r2SCAN+U gives nickel(III) fluoride in C2/c (remark: not an altermagnet) a spin polarisation of the current along its most favourable direction of 0.00 %, a max. AM spin splitting of 0.00 eV and a mean altermagnetic spin-splitting energy ⟨ΔE⟩ of 0.000 eV.
r2SCAN meta-GGA predicts that TaTiAlO₆ in P4₂nm has a formation energy of -3.2 eV per atom.